With DFT (r2SCAN), we obtain for FeCrGe (#129) (non-spin-polarized) an atomic volume of 12.4 Å^3/atom.